Computed values

DFT (r2SCAN) run on YRhGa4Al (P4/mmm) finished: nearest neighbours (Rh–Ga) = 2.53 Å, nearest neighbours (Ga–Al) = 2.98 Å, nearest neighbours (Y–Ga) = 2.98 Å
DFT (r2SCAN) run on Co3Si (Pm-3m) finished: nearest neighbours (Co–Co) = 2.49 Å, nearest neighbours (Co–Si) = 2.49 Å
r²SCAN+rVV10 run on Sr3SnBi4 (Pmn21) finished: nearest neighbours (Sn–Bi) = 3.02 Å, nearest neighbours (Bi–Bi) = 3.26 Å, nearest neighbours (Sr–Bi) = 3.43 Å
DFT (r2SCAN) run on monoclinic LiSr2ScB4O10 (#14) finished: nearest neighbours (B–O) = 1.34 Å, nearest neighbours (Li–O) = 1.98 Å, nearest neighbours (Sc–O) = 2.09 Å, nearest neighbours (Sr–O) = 2.48 Å
DFT (r2SCAN) run on orthorhombic Ni8As2P (#71) finished: nearest neighbours (Ni–P) = 2.25 Å, nearest neighbours (Ni–As) = 2.30 Å
r²SCAN+rVV10 run on Fr4USe4 (I-42m) finished: nearest neighbours (U–Se) = 2.69 Å, nearest neighbours (Fr–Se) = 3.67 Å
r²SCAN+rVV10 run on trigonal IrSeCl (#156) finished: nearest neighbours (Ir–Se) = 2.41 Å, nearest neighbours (Ir–Cl) = 2.53 Å
DFT (r2SCAN) run on trigonal Y2ZrIr3 (#164) finished: nearest neighbours (Y–Ir) = 2.83 Å, nearest neighbours (Zr–Ir) = 2.87 Å